Computed values

- TiTaW2 (F-43m), neutral O interstitial, 32-atom cell: r2SCAN meta-GGA electronic DOS in a window of about ±0.4 eV centered on the Fermi energy 0.918 states/eV per atom
- Pd$_4$Si$_3$Sr$_2$Zn (P$\bar{4}$m2), Ga substituting for Si (Ga$_\text{Si}$) (5-fold site), 6.67% Ga: HSE03 electronic DOS in a window of about ±0.4 eV centered on the Fermi energy 0.391 states/eV per atom